| Crystal | Case | Method | Remark | Result |
|---|---|---|---|---|
| Al(EtCp)I2 adsorbed on Al/Ir-terminated IrAl(110) | - | r2SCAN+rVV10//rev-vdW-DF2 | the same calculation in rev-vdW-DF2 missed its lab check | adsorption energy (negative if bound) -4.14 eV; formation energy (against Al(s), CH4(g), HI(g) and H2(g)) 1.53 eV |
| gas-phase dissociative attachment (e + CH2FCHF2 → CH2F + CHF2⁻) | parent molecule: 1,1,2-trifluoroethane | B2GP-PLYP-D3(BJ)//ωB97X-D3(BJ) | not checked against measurements | thermochemical threshold energy at 0 K 3.28 eV |
| reaction Rh(acac)3* + H* → Rh(acac)2* + Hacac* on Al/Rh-terminated RhAl(110) | Hacac: acetylacetone (enol), acac: acetylacetonate | RPBE//rev-vdW-DF2 | this method puts whole depositions too far uphill | reaction energy (each species adsorbed separately) -0.21 eV |
| a-InGaZnO4 obtained at a quenching rate of 270 K ps⁻¹ | O atom (bonded to 1 In, 1 Ga and 1 Zn; 3.04 Å from the defect) at interstitial H (charge -1; as a hydroxyl; nearest metals Zn at 2.5 Å, In at 2.5 Å, In at 2.7 Å, Zn at 2.7 Å and Zn at 2.8 Å) | LAK on r2SCAN geometries | such values missed their lab check; a learned potential made the glass; the structure isn't a minimum in HSE06; it may ionize in a larger cell; metals trap two of the electrons, and in HSE06 such forms are almost never as stable as charge +1; includes a lasting rearrangement of the glass | quadrupole coupling C_Q of ¹⁷O 4.38 MHz |
| a-WO3 with 4.1 OH/nm² (W native oxide model) | Mo(C6H6)2 adsorbed, 1.46 nm² of surface per supercell | HSE06-D3(BJ)//r2SCAN+rVV10 | not checked against measurements; a structure isn't fully relaxed; an electron probably moves on adsorption; its electronic state is in doubt; may be too low, as electrons probably enter the slab's coarsely sampled conduction band; one patch of a glass that a learned potential made; the adsorbed molecule is an ion | molecular adsorption energy (negative if bound) -1.41 eV |
| rutile TiO2 with 1 Sc for Ti and 1 Ta for Ti in 16 formula units | lowest arrangement found, stress-free, space group Fmm2, the ideal rutile cell's axes a ≤ b | PBEsol | not checked against measurements | lattice constant a 4.614 Å; lattice constant b 4.614 Å; lattice constant c 2.967 Å; volume per formula unit 31.58 Å³; largest deviation of a cell angle from 90° 0.1 degrees |
| gas-phase ion-pair formation e⁻ + c-C4HF7 → C4HF6⁺ (SMILES F[C]1C(F)C(F)(F)C1(F)F) + F⁻ + e⁻ | parent molecule: heptafluorocyclobutane | ωB97M-V//ωB97X-D3(BJ) | not checked against measurements | thermochemical threshold energy at 0 K 11.04 eV |
| otherwise Cl-passivated Si(001)-(2×1) surface | band of the antisymmetric As-Cl stretch of Cl bonded to As (one mode per cell) at the reacting site after the step AsCl3(g) → AsCl2* + Cl* (at the two atoms of one dimer (bare Si and bare Si)), computational cell 2.4 nm² in area | PBEsol | not checked against measurements; the product may have lower forms; rough, from few k-points | infrared intensity (per cell, summed over both in-plane directions) 110 km/mol |
| clean (110)-oriented RuAl surface | surface Ru atom (bonded to 6 Al and 4 Ru, and to O of the adsorbate; 0.1 Å above the adsorbate-free surface's top heavy atom) beside intact adsorbed SiMe3(OMe), adsorbed at an areal density of 1.00/nm² | RPBE ΔSCF on r2SCAN+rVV10 geometries | its lab check passed, but had no case like this; at best metastable, as a reacted form is lower | core-level Ru 3d5/2 binding-energy shift (relative to the substrate's own line) 0.06 eV |
| hydroxylated monoclinic ZrO2(-111), with 4.5 bridging OH per nm² | reaction O-H* + SiCl4 → O-SiCl3* + HCl (first ligand exchange), 1.33 nm² cell | r2SCAN+rVV10 | the saddle covers only part of the step | Bader charge of the reacting O atom at the transition state -1.44 e; Bader charge of the reacting H atom at the transition state 0.62 e; Bader charge of the reacting Si atom at the transition state 3.05 e; Bader charge of the reacting Cl atom at the transition state -0.71 e |
| Sr-doped m-ZrO2 (P21/c), 3.12 cat% Sr, with 1.56% compensating O vacancies | epitaxial constraint: polar phase (001), biaxial strain +3%, orientation of lowest energy for this phase, 1 SQS, Zr31SrO63 | r2SCAN+rVV10 | - | volume per cation site 35.89 Å³; mean in-plane stress (positive if tensile) 3.3 GPa |
| Si–N bond cleavage by aqueous OH⁻ in the silicon nitride cluster model SiF3-NH2 | associative attack at 1 molar etchant, with 3 more water molecules included explicitly | LC-ωPBE-D3(BJ)/SMD//B3LYP-D4 | this method missed its lab check; in ωB97M-V/SMD it lies below a neighboring minimum, so is no barrier from that side | Gibbs energy of the second transition state relative to the separated reactants (2 H transfers, 25 °C) 10.8 kJ/mol; Gibbs energy of the fourth transition state relative to the separated reactants (H transfer, 25 °C) -46.7 kJ/mol |